Calculated properties

Formula  Space group  Functional  Longest distance from S to its first shell of neighbours [Å]
alpha-SnS  Pnma  r²SCAN  2.643